Calculated properties

(111)-oriented TiN with O on every N site of the next growth layer and H attached to one of every three such O atoms, C atom (bonded to 3 F and C; one of 2 alike) of intact adsorbed hexafluoroacetylacetone (enol), adsorbed at an areal density of 1.08/nm²
functional: r2SCAN+rVV10
remark: an idealized termination; a bond of the surface opens
d_min(C–F): 1.34 angstrom
C-F bond length (max): 1.36 angstrom
bond distance R(C–C): 1.50 angstrom
perpendicular height above the outermost heavy atom of the adsorbate-free substrate: 3.3 angstrom